Computed values

β-Si3N4 [P63/m], Sb on Si's site, net spin 1 μB at charge 0 and 0 μB at charge -1, in a metastable form at charge -1 by r2SCAN (remark: one charge is never the lowest (negative U); such values missed their lab check) -> PL FWHM (0 K, electron capture, initial charge 0) 0.52 eV, FWHM at 0 K of the luminescence from hole capture by a centre of charge -1 0.55 eV
orthorhombic HfO$_{2}$ [Pca2$_{1}$], missing oxygen atom (V$_\text{O}$), on O bonded to 4 Hf at 2.18 Å on average, magnetization 1 μB per cell at charge -1 and 0 μB per cell at charge -2 by r2SCAN (remark: such values missed their lab check) -> FWHM at 0 K of the luminescence from hole capture by a centre of charge -2 0.44 eV
sapphire (Al$_{2}$O$_{3}$), substitutional phosphorus on the aluminum site (P$_\text{Al}$), total spin moment of 1 μB in the -3 charge state and 0 μB in the -4 charge state by DD-r2SCAN (remark: one charge is never the lowest (negative U); an unsure charge correction; such values missed their lab check) -> FWHM at 0 K of the luminescence from hole capture by a centre of charge -4 0.67 eV
wurtzite GaN, substitutional rhodium on the gallium site (Rh$_\text{Ga}$), total spin moment of 2 μB in the 0 charge state and 3 μB in the -1 charge state by HSE06 (remark: such values missed their lab check) -> FWHM at 0 K of the luminescence from hole capture by a centre of charge -1 0.42 eV